Computed values

Calculations on LiMgAs [F-43m] with r2SCAN+rVV10 yield a ρ of 3.03 g/cc, a formation energy ΔEcp relative to the most competing phases of -90 meV atom⁻¹ and a cohesion energy of 3.05 eV per atom.